tetragonal ZrTiAg (001) surface (P4/nmm), 9.3 Å film
functional: LDA
vacuum work function: 4.23 eV